{"compound": "low-density amorphous InGaZnO4 (4.75 g/cm³)", "system": "O atom (bonded to 2 In and 1 Zn; 3.81 Å from the defect) at an O vacancy holding one H (charge -1; as H on metal; the missing O was bonded to 2 In and 1 Zn; nearest metals Zn at 1.8 Å, In at 2.3 Å, In at 2.3 Å, Ga at 3.2 Å and Ga at 3.7 Å)", "method": "DFT-r2SCAN", "remark": "such values missed their lab check; a learned potential made the glass; metals trap two of the electrons, and in HSE06 such forms are almost never as stable as charge +1", "NQCC C_Q for ¹⁷O [MHz]": 4.09, "ηQ": 0.40}